Crystal; Symmetry; System; Method; Remark; Result
TiHf2SrBa2O9; Cmmm, no. 65; -; rSCAN; -; hole mass (harmonic mean over directions) 1.505 m_e
GaCsS2-mC16; -; -; DFT (r2SCAN); -; "hole mass (harmonic mean over directions) 2.172 m_e; shear modulus (Hill average) 8.16 GPa; Young's modulus (Hill average) 21.03 GPa; Poisson's ratio (Hill average) 0.288; longitudinal speed of sound in a polycrystal 2.789 km/s; transverse speed of sound in a polycrystal 1.523 km/s"
GaInCdSe4; I-4, no. 82; -; DFT (PBEsol); -; "hole mass (harmonic mean over directions) 0.242 m_e; shear modulus (Hill average) 18.54 GPa; Young's modulus (Hill average) 47.01 GPa; elastic constant C11 48.55 GPa; elastic constant C12 27.05 GPa; elastic constant C13 25.93 GPa"
GaIn3Se4; P3m1, no. 156; -; vdW-DF2; doubtful: the gap is so narrow that the bands may be inverted; hole mass (harmonic mean over directions) 0.087 m_e
Zr4HfO10; I4/m, no. 87; -; DFT (PBEsol); doubtful; hole mass (harmonic mean over directions) 0.705 m_e
As2Se3; C2/m, no. 12; 2D form, 1-layer-thick film; revPBE+D3(BJ); -; hole mass (harmonic mean over directions) 0.404 m_e
B1 RbCl; -; -; DFT (LDA); -; hole mass (harmonic mean over directions) 1.382 m_e
Al3In3As5P; Cm, no. 8; -; PBEsol+D3(BJ); -; hole mass (harmonic mean over directions) 0.152 m_e
Si3H; P-3m1, no. 164; -; GLLB-SC; -; hole mass (harmonic mean over directions) 0.332 m_e
SbPO4; -; 2D form; DFT (PBEsol); doubtful; hole mass (harmonic mean over directions) 1.354 m_e
VMgPO6; Cm, no. 8; -; DFT (r2SCAN); -; hole mass (harmonic mean over directions) 5.970 m_e
SrSiN2; Cmce; -; revPBE+D3(BJ); -; hole mass (harmonic mean over directions) 0.894 m_e
W2SSe3; C2/m, no. 12; 2D form, 1-layer-thick film; GLLB-SC; -; hole mass (harmonic mean over directions) 0.420 m_e
BiKO3; R-3, no. 148; -; DFT (PBE); doubtful; hole mass (harmonic mean over directions) 4.610 m_e
ThS3; P21/m, no. 11; -; DFT (LDA); doubtful; hole mass (harmonic mean over directions) 1.182 m_e
TiGe2O6; C222, no. 21; -; vdW-DF-cx; doubtful; hole mass (harmonic mean over directions) 3.304 m_e
Sc3InO6; R3, no. 146; -; DFT (PBEsol); -; hole mass (harmonic mean over directions) 2.173 m_e
Mg2Na2SbP; Cm, no. 8; -; BLYP; -; hole mass (harmonic mean over directions) 0.385 m_e
NbScO4; I-4m2, no. 119; -; DFT (r2SCAN); doubtful; hole mass (harmonic mean over directions) 2.150 m_e
Ta2AsPO10; C2, no. 5; -; DFT (r2SCAN); doubtful; hole mass (harmonic mean over directions) 3.181 m_e
Li6AsPO8; Pm, no. 6; -; DFT (PBE); doubtful; hole mass (harmonic mean over directions) 3.477 m_e
B3C6P2N; P1, no. 1; -; DFT (PBEsol); -; "hole mass (harmonic mean over directions) 0.374 m_e; shear modulus (Hill average) 293.8 GPa; Young's modulus (Hill average) 660.8 GPa; highest zone-centre vibration of the computed cell 1114 cm⁻¹; energy of mixing from BC2N and BC2P in the Pmm2 structure 104.9 meV/atom"
alpha-MoO3; Pnma; sheet, 2 layers; rev-vdW-DF2; -; hole mass (harmonic mean over directions) 1.198 m_e
ZrHfCl8; P2, no. 3; -; DFT (LDA); doubtful; hole mass (harmonic mean over directions) 1.991 m_e
Ga3In3Se2Te4; Cm, no. 8; -; DFT (LDA); -; hole mass (harmonic mean over directions) 0.323 m_e
HgSbS3; -; sheet; DFT (PBEsol); -; hole mass (harmonic mean over directions) 0.442 m_e
Sn3ZnO4; I4mm, no. 107; 2D form, 3L; PBE+D3(BJ); -; hole mass (harmonic mean over directions) 1.064 m_e
SnGeSi6O16; Fmmm; -; DFT (PBE); -; "hole mass (harmonic mean over directions) 1.370 m_e; energy of mixing from GeSi3O8 and SnSi3O8 in the Pmmm structure -1.226 meV/atom"
ScYCaTe2Se2; P2/m, no. 10; -; DFT (PBE); -; hole mass (harmonic mean over directions) 0.275 m_e
CrOCl; Pmmn, no. 59; 2D form, 1-layer-thick film; rVV10; -; "hole mass (harmonic mean over directions) 0.739 m_e; largest spin moment on one atom 2.400 μB"
Li3P; P6/mmm, no. 191; -; optB88-vdW; -; hole mass (harmonic mean over directions) 0.672 m_e
SiSSe; P3m1, no. 156; 2D form, 2L; PBE+D3(BJ); -; hole mass (harmonic mean over directions) 0.402 m_e